## monoclinic FeTaO₂Te₂ (space group P2/m)
DFT-PBEsol results
magnetic moment per atom: 0.00 μ_B/atom

## trigonal MnSnNSb (space group P3m1)
RPBE results
magnetic moment per atom: 0.75 μ_B/atom

## tetragonal Ca₃Ru₂O₇ (space group I4/mmm)
DFT-PBEsol results
remark: doubtful
magnetic moment per atom: 0.31 μ_B/atom

## tetragonal KMnP (space group P4/nmm), at 2 GPa
DFT-PBE results
remark: not the ground state
magnetic moment per atom: 0.53 μ_B/atom

## Cu₂MnBr₆, two-dimensional structure, +3% biaxial strain in its plane
DFT-PBE results
magnetic moment per atom: 0.33 μ_B/atom

## tetragonal Li₄Fe₄As₃Bi (space group P4mm), spins alternating (100) planes
AM05 results
magnetic moment per atom: 0.00 μ_B/atom

## tetragonal MnNiAgGa (space group P4mm)
LAK results
magnetic moment per atom: 0.87 μ_B/atom

## CoPt (space group Pm-3m)
DFT-PBE results
magnetic moment per atom: 1.13 μ_B/atom
measured: CoPt (tetragonal, P4/mmm): saturation moment per atom = 1.18 μB (low temperature)

## FeCoPdRh (space group Pmmm), on the lattice of FeCoPdNi
vdW-DF-cx results
magnetic moment per atom: 1.21 μ_B/atom

## MnO (space group I-4m2)
r2SCAN+rVV10 results
magnetic moment per atom: 0.00 μ_B/atom

## orthorhombic MnSeO₄ (space group Cmcm), spins alternating (001) planes
DFT-PBEsol results
magnetic moment per atom: 0.00 μ_B/atom

## tetragonal RhCoPtAl₃ (space group P4mm)
DFT-PBE results
magnetic moment per atom: 0.13 μ_B/atom

## ScGd (space group Pm-3m), on the lattice of AgGd
DFT (LDA) results
magnetic moment per atom: 3.58 μ_B/atom

## rhombohedral ScBi₂FeO₆ (space group R3)
DFT-r2SCAN results
magnetic moment per atom: 0.50 μ_B/atom

## A-site-ordered perovskite CaCu₃Mn₄O₁₂
DFT (LDA) results
magnetic moment per atom: 0.45 μ_B/atom

## dhcp Co (space group P6₃/mmc)
r2SCAN+rVV10 results
magnetic moment per atom: 1.78 μ_B/atom
measured: Co (fcc): saturation moment per atom = 1.75 μB (total moment, extrapolated to 0 K from data above 722 K, magnetisation)